Simulation summary

We ran r2SCAN on the (211) surface of Ba2HfTiO6 (space group Fm-3m) and found that its surface energy σ is 1.26 J/m².

When N2 Ti5 (space group C2/c, #15) is calculated with r2SCAN+rVV10, the volume is 13.0 A^3/atom.

We ran HSE06 on Ba1 H6 Li2 Sr1 (space group P4/mmm, #123) and found that its calculated smallest direct gap is 2.98 eV, its D_calc is 3.45 g/cm^3 and its E_hull (compound itself excluded from the hull) is 4 meV atom⁻¹.

We ran r2SCAN on La3 N1 Zn1 (space group Pnma, #62) and found that its net magnetic moment μ is 0.00 Bohr magnetons per atom.

When the (01-2) surface of CuNb8Mo3O30(O2) (space group P1) is calculated with r2SCAN (remark: may be polar), the surface energy σ is 0.40 J/m².

We ran r2SCAN+rVV10 on Al1 Hf3 N1 (space group Cmcm, #63) and found that its elastic shear modulus is 110 GPa and its Young's modulus is 270 GPa. Experimentally, Al1 Hf3 N1 (phase not stated) has a shear modulus of 100 GPa (ceramic) and a Young's modulus of 246 GPa (ceramic).

We ran r2SCAN+rVV10 on In4 Pb1 Te7 (space group Pmn21, #31) and found that its volume is 37.5 A^3/atom.

When Ge4 Ho2 Ta3 (space group P21/c, #14) is calculated with r2SCAN, the volume is 18.4 A^3/atom.

We ran r2SCAN+rVV10 on β-BaZr(PO4)2 and found that its net magnetic moment μ is 0.00 Bohr magnetons per atom.

We ran r2SCAN on cubic pyrochlore yttrium pyrogermanate and found that its hole polaron level above the VBM is 1.54 eV, its energy gain upon hole self-trapping is 0.53 eV and its depth of the small hole polaron state localised on oxygen is 1.54 eV.

When Er2 O11 Te4 (space group C2/c, #15) is calculated with r2SCAN (remark: without LO-TO splitting), the highest-frequency Γ mode without LO–TO splitting is 793 cm⁻¹.

When Hf7 O32 Os1 Zn16 (space group C2/m, #12) is calculated with r2SCANh, the volume is 12.6 A^3/atom.

When Cr1 O6 Sr2 W1 (space group C2/m, #12) is calculated with r2SCAN+U, the D_calc is 6.94 g/cm^3 and the E_hull (compound itself excluded from the hull) is 15 meV atom⁻¹.

We ran r2SCAN+rVV10 on the Pd1 Se1 Sn1(1 1 0) surface (space group P213, #198) and found that its work function Φ is 5.12 eV.

When W2B (ditungsten boride) (space group I4/mcm, #140) is calculated with r2SCAN, the elastic shear modulus is 168 GPa and the Young's modulus is 435 GPa.

When Ag26 F27 Zn1 (space group Fm-3m, #225) is calculated with r2SCAN, the net magnetic moment μ is 0.00 Bohr magnetons per atom.